Simulation summary

At the LAK on r2SCAN geometries level, an O atom (bonded to 1 In, 1 Ga and 2 Zn at 1.85 to 2.51 Å) in low-density a-InGaZnO4 model with ρ = 5.24 g·cm⁻³ (pristine structure from quench run 6) (remark: such values missed their lab check; a learned potential made the glass) shows an electric quadrupole coupling constant C_Q of the O-17 nucleus of 1.44 MHz.